We ran r²SCAN+rVV10 on the reaction As-Se + NH3 → As-NH2 + H-Se of one molecule with one As-Se bond in amorphous As2Se3 (at one 2.5 Å bond picked as typical, with the attacked As bonded to 3 Se, and the leaving Se to 2 As at an angle of 88° to the bond, before the molecule comes) (remark: a learned potential made the glass) and found that its Bader effective charge of the As being attacked is 0.56 e and its AIM charge on the departing selenium atom is -0.36 e.